1. amorphous In-Ga mixed oxide with a molar In-to-Ga ratio of 1:5, Ga atom (bonded to 5 O; 2.87 Å from the defect) at interstitial H (charge -1; as a hydroxyl; nearest metals Ga at 2.4 Å, In at 2.6 Å, Ga at 2.7 Å, Ga at 2.9 Å and Ga at 2.9 Å): DFT-r2SCAN (remark: such values missed their lab check; a learned potential made the glass; metals trap two of the electrons, and in HSE06 such forms are almost never as stable as charge +1) ⁷¹Ga quadrupole coupling C_Q (eQV_zz/h) 13.5 MHz, electric field gradient asymmetry parameter 0.34
2. amorphous In-Ga oxide (In:Ga = 2:1), Ga atom (bonded to 4 O; 3.43 Å from the defect) at interstitial H (charge -1; as H on metal; nearest metals Ga at 1.6 Å, In at 2.1 Å, Ga at 3.0 Å, Ga at 3.1 Å and Ga at 3.4 Å): DFT-r2SCAN (remark: such values missed their lab check; a learned potential made the glass; usually not the lowest form at this charge) ⁷¹Ga quadrupole coupling C_Q (eQV_zz/h) 23.5 MHz, electric field gradient asymmetry parameter 0.55